Calculated properties

Within HSE12s, AuAg<sub>2</sub>Sn<sub>4</sub> in C2/m, #12 (+1.5% (001) biaxial strain) is found to have a calculated band-gap energy of 0.00 eV.

Within PBEsol, ZnAc<sub>2</sub>O<sub>4</sub> in I4/mmm, #139 is found to have a volume of 14.6 A^3/atom.